DFT results

formula	space group	method	calculated energy gap [eV]
Fe3Al4	C2/m	r2SCAN	0.00
CoHf3S6	R-3	HSE06	0.00
C11H13CuNO6	P21	HSE06	3.61
CaWO4	P21/c	HSE06	2.54
Li4Sn3Se8	R-3m	HSE06	1.10
LuGeO3Cl	C2/m	HSE06	5.84
Fe(SeO3)F	P21/c	HSE06	3.75
TiTaMo	Cmcm	r2SCAN	0.00